Calculated properties

| compound | symmetry | system | method | remark | result |
|---|---|---|---|---|---|
| ZnTe | F-43m | Na migration by the vacancy mechanism, zinc-blende, on Zn's site, paired with a vacancy of Zn, charge -3 | DFT-r2SCAN | The guest and the vacancy have formal charges of one sign, so they may repel, and be kept together only by the definition; In r2SCAN a form with the empty site further from the guest, or the host further rearranged, lies up to 0.2 eV below the lowest compact form | migration barrier (in all three dimensions) 1.24 eV |
| Ca₂Ni₇GaP₃ | I4̄m2, No. 119 | calcium interstitial migration, path: the easiest | r²SCAN on a learned potential's paths | - | migration barrier 0.66 eV |
| rock-salt barium monoselenide | Fm3̄m, No. 225 | vacancy-mediated selenium self-diffusion, ion charge: -2, path: the easiest | HSE06 on a learned potential's paths | - | migration barrier 1.50 eV |
| fcc metallic rhodium | Fm3̄m, No. 225 | vacancy-mediated vanadium diffusion on the rhodium sublattice | DFT-r2SCAN | - | migration barrier (in all three dimensions) 1.59 eV; top of the highest hop in which the guest moves 1.44 eV; activation energy of diffusion 3.50 eV; vacancy formation energy 1.81 eV; solute-vacancy binding energy (positive if they attract) -0.10 eV |
| wurtzite gallium(III) nitride | P6₃mc, No. 186 | aluminum interstitial migration, 3+ charge state | DFT-HSE06 | - | migration barrier (within the (0 0 1) plane) 1.25 eV |
| zircon-type hafnium orthosilicate | I4₁/amd, No. 141 | tin interstitial migration, neutral charge state | DFT-r2SCAN | The lowest form's or the saddle's largest moves, in the smaller cell and then in HSE06, add up to over 0.8 Å, so HSE06's value is less sure | migration barrier (along [0 0 1]) 0.30 eV; upper bound on the migration barrier (in all three dimensions) 1.37 eV |
| GaAs | - | Ge migration by the vacancy mechanism, zinc-blende, on Ga's site, paired with a vacancy of Ga, charge -2 | CCSD(T) embedded in RPA+ | HSE06's gap at that k-point is only 0.36 eV in one structure, and the RPA is unsure at small gaps; The program warned of embedding_orbital_count_uncertain; this method missed its lab check | migration barrier (in all three dimensions) 2.33 eV |
| monoclinic zirconium oxide | P2₁/c, No. 14 | silver interstitial migration, 2+ charge state, unpaired electrons: 1 | DFT-r2SCAN | - | migration barrier (in all three dimensions) 2.67 eV |
| α-quartz germanium oxide | P3₁21, No. 152 | gallium interstitial migration, 1+ charge state | DFT-HSE06 | The lowest form's or the saddle's largest moves, in the smaller cell and then in HSE06, add up to over 0.8 Å, so HSE06's value is less sure | migration barrier (along [0 0 1]) 1.04 eV |
| zinc-blende ZnS | F4̄3m, No. 216 | hafnium interstitial migration, 2+ charge state | DFT-r2SCAN | - | migration barrier (in all three dimensions) 0.76 eV |
| diamond-cubic elemental silicon | - | germanium interstitial migration, neutral charge state | CCSD(T) embedded in RPA+ | - | migration barrier (in all three dimensions) 0.45 eV |
| Ti₂GeSi₃ | C222₁, No. 20 | silicon interstitial migration, path: the easiest | r²SCAN on a learned potential's paths | - | migration barrier 0.06 eV |
| YAG (yttrium aluminum garnet) | Ia3̄d, No. 230 | vacancy-mediated yttrium self-diffusion, ion charge: 3, path: the easiest | r²SCAN on a learned potential's paths | - | migration barrier 2.97 eV |
| diamond-cubic germanium | Fd3̄m, No. 227 | argon interstitial migration, neutral charge state | DFT-HSE06 | - | migration barrier (in all three dimensions) 1.32 eV |
| bulk 2H-molybdenum(IV) sulfide | P6₃/mmc, No. 194 | sodium interstitial migration, 1+ charge state | DFT-r2SCAN | r2SCAN's barrier changed by -0.16 eV from the smaller supercell to the larger, so it may not be converged in the cell's size | migration barrier (within the (0 0 1) plane) 1.18 eV |
| orthorhombic yttrium trifluoride | Pnma, No. 62 | antimony interstitial migration, 3+ charge state | DFT-HSE06 | - | migration barrier (along [0 1 0]) 1.30 eV |